Simulation summary

Task: estimate the r2SCAN+rVV10 result for an antiparallel bilayer of MgBr2 on ZrSe2 with its upper layer shifted 7/12 of the cell's long diagonal from AbC CbA stacking (lateral sites named A, B, C from below, anions in upper case, cations in lower case, layers strained to a common in-plane lattice, AbC AcB at 1/3) (remark: not checked against measurements).
Answer: energy relative to AbC AcB stacking 13.07 meV per unit cell, interlayer spacing between the facing atomic planes 3.332 Å and electrostatic potential step (vacuum above minus below) 88.0 mV

Q: What does DFT (PBEsol) give for the band of the Mo-O stretch of O bonded to Mo and Ru (one mode per cell) at the reacting site after the step MoO2Cl2 → MoO2Cl* + Cl* on Ru(0001), with a quarter layer of O in hcp hollows (2×2) (1.0 nm² surface cell) (remark: the product may have lower forms)?
A: The mean length of the stretching bonds is 1.776 Å.

Task: estimate the r2SCAN molecular dynamics result for the recoil ejection of SiO from the surface of H-terminated Si0.5Ge0.5(100)-(2×1), one H per dimer atom, with added O at 3.3 nm⁻² (outward-normal kick to the whole SiO group incl. shared ligands, 3 Si-Ge and 1 O-Si bonds to the surface, Si 3.54 Å below the highest atom, 1.22 nm² cell, 0 K) (remark: not checked against measurements; it probably has to squeeze past another atom; the threshold for a recoil of one of its atoms alone could be quite different).
Answer: threshold recoil energy 14.4 eV and ratio of the threshold recoil energy to the frozen-atom removal energy 1.86

Q: What does rev-vdW-DF2 with HSE06 band edges give for Gd incorporated on the In sublattice in ordered In0.25Al0.75P in P-43m, cubic (ordered compound, μi set to the pure elements) (remark: the guest's 4f shell is frozen; not checked against measurements)?
A: The formation energy with Fermi level in mid gap is -0.60 eV and the most stable charge with Fermi level in mid gap is 0.00 e.